crystal	space group	functional	result	expt.
BaLaCuTeSeS	Pnma, orthorhombic	r²SCAN+rVV10	electron effective mass m_n* (density of states) 0.85 m₀; effective density of states for electrons at T = 300 K 2e+19 cm^-3; gap to the next-higher conduction band 0.23 eV; m_h* 1.3 m₀; hole DOS mass m_dh 1.2 m₀; N_v at 300 K 3.4e+19 cm^-3	-
Mo2O2(PO4)(P2O7)	P-1, triclinic	r²SCAN+U	electron effective mass m_n* (density of states) 9.8 m₀; effective density of states for electrons at T = 300 K 7.7e+20 cm^-3; spacing of the two lowest conduction bands in the spin channel of the CBM 0.02 eV; absolute energy difference between the majority- and minority-spin conduction band edges 0.02 eV; m_h* 4.2 m₀; hole DOS mass m_dh 4.9 m₀	-
lead bismuth oxide Pb3Bi2O8	C2/m, monoclinic	r²SCAN	electron effective mass m_n* (density of states) 1.1 m₀; effective density of states for electrons at T = 300 K 2.8e+19 cm^-3; gap to the next-higher conduction band 0.84 eV; m_h* 2.4 m₀; hole DOS mass m_dh 5.3 m₀; N_v at 300 K 3.1e+20 cm^-3	-
K6SrBr8	Fm-3m	r²SCAN+rVV10	electron effective mass m_n* (density of states) 0.39 m₀; effective density of states for electrons at T = 300 K 6.2e+18 cm^-3; gap to the next-higher conduction band 0.91 eV; m_h* 4.7 m₀; hole DOS mass m_dh 7.8 m₀; N_v at 300 K 5.5e+20 cm^-3	-
KBe2(BO3)F2	R32	r²SCAN	electron effective mass m_n* (density of states) 0.59 m₀; effective density of states for electrons at T = 300 K 1.1e+19 cm^-3; gap to the next-higher conduction band 1.85 eV; m_h* 3.5 m₀; hole DOS mass m_dh 7.6 m₀; N_v at 300 K 5.2e+20 cm^-3	-
Li2InAsS4	Imma, orthorhombic	r²SCAN	electron effective mass m_n* (density of states) 0.54 m₀; effective density of states for electrons at T = 300 K 1e+19 cm^-3; gap to the next-higher conduction band 0.41 eV; m_h* 0.67 m₀; hole DOS mass m_dh 2.3 m₀; N_v at 300 K 9e+19 cm^-3	-
3R-TaSe2	-	r²SCAN+rVV10	electron effective mass m_n* (density of states) 4.7 m₀; effective density of states for electrons at T = 300 K 2.6e+20 cm^-3; spacing of the two lowest conduction bands in the spin channel of the CBM 0.18 eV; m_h* 1.3 m₀; hole DOS mass m_dh 4.4 m₀; N_v at 300 K 2.3e+20 cm^-3	-
SrHfGeO5	C2/c, monoclinic	r²SCAN	electron effective mass m_n* (density of states) 0.45 m₀; effective density of states for electrons at T = 300 K 7.7e+18 cm^-3; gap to the next-higher conduction band 1.10 eV; m_h* 1.1 m₀; hole DOS mass m_dh 4.6 m₀; N_v at 300 K 2.5e+20 cm^-3	-
zinc sulfide ZnS	P3m1, trigonal	r²SCAN	electron effective mass m_n* (density of states) 0.20 m₀; effective density of states for electrons at T = 300 K 2.3e+18 cm^-3; gap to the next-higher conduction band 0.47 eV; m_h* 1.2 m₀; hole DOS mass m_dh 1.8 m₀; N_v at 300 K 6e+19 cm^-3	ZnS (phase not stated): hole mass 0.59 m_e
Cs3Au2Br	P4/mmm	r²SCAN	electron effective mass m_n* (density of states) 1.1 m₀; effective density of states for electrons at T = 300 K 3e+19 cm^-3; gap to the next-higher conduction band 0.95 eV; m_h* 0.49 m₀; hole DOS mass m_dh 0.46 m₀; N_v at 300 K 7.9e+18 cm^-3	-
C10H16BrCuN4Se2	C2/c	r²SCAN+rVV10	electron effective mass m_n* (density of states) 7.4 m₀; effective density of states for electrons at T = 300 K 5e+20 cm^-3; gap to the next-higher conduction band 0.00 eV; m_h* 6.3 m₀; hole DOS mass m_dh 12 m₀; N_v at 300 K 1.1e+21 cm^-3	-
lanthanum bismuth oxide La3BiO7	Cmcm, orthorhombic	r²SCAN	electron effective mass m_n* (density of states) 0.85 m₀; effective density of states for electrons at T = 300 K 2e+19 cm^-3; gap to the next-higher conduction band 1.00 eV; m_h* 2.5 m₀; hole DOS mass m_dh 3.1 m₀; N_v at 300 K 1.4e+20 cm^-3	-